{"formula": "bare NiAl(110)", "case": "F atom (bonded to Ta, and to Al of the surface; one of 2 alike) of intact adsorbed TaF5, coverage 1.08 per nm²", "xc": "RPBE ΔSCF on r2SCAN+rVV10 geometries", "remark": "not checked against measurements", "core-level shift (CLS) of F 1s, after addition of the surface's pre-adsorption work function, with respect to F bonded to Ta and 1.88 Å from its heavy neighbour in the free TaF₅ molecule [eV]": -2.77}
{"formula": "substrate-free ZrO₂ film with a thickness of 4 cation layers, cut parallel to the (111) plane of the polar Pca21 crystal", "case": "polar axis c, bare", "xc": "LDA on r2SCAN+rVV10 geometries", "remark": "not checked against measurements; includes the effect of the field from its faces' net charge", "slab energy in excess of the bulk crystal divided by the total area of both surfaces [J/m^2]": 1.504, "ΔE_tot w.r.t. the bulk P21/c phase [meV per cation]": 576.9}
{"formula": "C54 TiSi₂", "case": "substitutional Co impurity at the Ti site", "xc": "RPBE", "remark": "not checked against measurements", "lowest principal elastic dipole moment (positive sign: defect expands the lattice) [eV]": -7.6, "intermediate principal elastic dipole component (sign convention: positive = expansive) [eV]": -6.4, "highest principal component of the elastic dipole tensor, P_max (positive for expansion of the host) [eV]": -4.3}
{"formula": "self-trapped holes (a peroxide at charge +2) in amorphous In-Ga-Zn oxide (In:Ga:Zn = 10:1:1)", "case": "on atoms within a few Å of an O site at the top of the valence band, originally bonded to Zn at 1.91 Å, In at 2.09 Å, In at 2.11 Å", "xc": "HSE06 hybrid DFT", "remark": "a learned potential made the glass; not checked against measurements, and a related check on crystals missed; a single hole may be bound too weakly; one site in one model; a lower form of another sort isn't counted", "(+2/+1) charge transition level below the CBM [eV]": 0.71, "(+1/0) charge transition level below the CBM [eV]": 1.52, "(+2/+1) charge transition level above the VBM [eV]": 1.29, "(+1/0) charge transition level above the VBM [eV]": 0.49}